Calculations on HF-mediated Si–N bond cleavage in the SiF₃-NH₂ cluster model of SiN_x in water (associative pathway, 3 additional explicit waters, etchant concentration 1 mol/L) with r2SCAN-D4/SMD//B3LYP-D4 (remark: this method missed its lab check; the change with temperature is unreliable; ωB97M-V's Si-N barriers are far below those from measured etch rates) yield a log10 of the Eyring rate per bond in s⁻¹ (80 °C, 1 mol/L of etchant) of 2.8.
With HSE06 + Boltzmann transport with a constant mean free path, we obtain for Ba3Al2Sn2 (space group Immm) (r2SCAN structure, axes a < b < c) (remark: the same calculation in r2SCAN missed its lab check; the mean Hall coefficient's sign depends on the scattering that is assumed; so anisotropic that a polycrystal's value can lie far from the mean) an ordinary weak-field Hall coefficient at 295 K (negative if electron-like) (field along a) of 9.72 ×10⁻¹⁰ m³/C, an ordinary weak-field Hall coefficient at 295 K (negative if electron-like) (field along b) of -36.9 ×10⁻¹⁰ m³/C, an ordinary weak-field Hall coefficient at 295 K (negative if electron-like) (field along c) of -4.14 ×10⁻¹⁰ m³/C and an ordinary weak-field Hall coefficient at 295 K (negative if electron-like) (averaged over directions) of -10.4 ×10⁻¹⁰ m³/C.